- Co₃RhSn₃Ge₃Te₆ [R3̄]: strained cells' levels (r2SCAN, without spin-orbit coupling) electron deformation potential 2.3 eV
- stannite Cu2CdSiTe4 [I-42m]: strained cells' levels (r2SCAN, without spin-orbit coupling) electron deformation potential 4.5 eV
- In4Al4SnSiTe8 [P-4], temperature: 600, bands: hse06, carriers: electrons, doping: 19: strained cells' levels (r2SCAN, without spin-orbit coupling) electron deformation potential 2.5 eV
- HgSe₂ [P3₁21], temperature: 600, bands: hse06, carriers: electrons, doping: 19: strained cells' levels (r2SCAN, without spin-orbit coupling) electron deformation potential 1.0 eV
- CaPb₄Se₅ [I4/m], temperature: 600, bands: hse06, carriers: electrons, doping: 19: strained cells' levels (r2SCAN, without spin-orbit coupling) electron deformation potential 1.2 eV